DFT results

PBEsol+D3 run on BaGaAlSeS3 in Aem2 (remark: doubtful: it includes the strain energy of another functional's geometry) finished: formation energy referenced to the P4/nbm phases of BaGaAlS4 and BaGaAlSe4 = 4.772 meV per atom
PBEsol+D3 run on Ba2Ga2Al2Se5S3 in P1 (remark: doubtful: it includes the strain energy of another functional's geometry) finished: formation energy referenced to the P4/nbm phases of BaGaAlS4 and BaGaAlSe4 = 5.033 meV per atom